With DFT-r2SCAN, we obtain for CaSnS3 (No. 63) (at the lattice parameters of SrSnS3) a bulk modulus of 45 GPa.

With PET-MAD-S 1.6 (machine-learned potential), we obtain for PbMoO4 (I41/a) (at 16 GPa) a bulk modulus of 137 GPa. When PbMoO4 (I41/a) at ambient pressure is measured, the bulk modulus is 71 GPa (from elastic constants).

With DFT-HSE06, we obtain for Cu5PtNi2 (No. 139) a bulk modulus of 166 GPa.

With PET-OMat-S (machine-learned potential), we obtain for CoPtSi (No. 129) a bulk modulus of 210 GPa.

With HISS, we obtain for AuAlSiSe4 (No. 82) a bulk modulus of 44 GPa.

Calculations on HgCdSeTe (Fmm2) with Stillinger-Weber (force field) yield a bulk modulus of 47 GPa.

Calculations on YGaCO (No. 186) with SevenNet-l3i5 (machine-learned potential) yield a bulk modulus of 155 GPa.

Calculations on Pb4CGe3 (P3m1) with DFT-HSE06 yield a bulk modulus of 22 GPa.

Calculations on vanadyl phosphate (VPO5) (No. 15) with DFT-PBEsol yield a bulk modulus of 79 GPa.

Calculations on CrB-type yttrium monosilicide (No. 63) with DFT-PBEsol yield a bulk modulus of 96 GPa.

With MACE-MPA-0 (machine-learned potential), we obtain for Y2NiZnO6 (No. 148) a bulk modulus of 153 GPa.

With SevenNet-0 (machine-learned potential), we obtain for TlH3Cu2S2O10 (C2/m) a bulk modulus of 25 GPa.

Calculations on RbAlAsH (No. 186) (at the lattice parameters of RbAlPH) with DFT-r2SCAN yield a bulk modulus of 49 GPa.

Calculations on Zr2TiS6 (P-31m) with rev-vdW-DF2 yield a bulk modulus of 39 GPa.

Calculations on NaInSnF6 (P312) with DFT-PBEsol yield a bulk modulus of 23 GPa.

With MACE-MPA-0 (machine-learned potential), we obtain for Ba2CoAuN2 (No. 47) a bulk modulus of 58 GPa.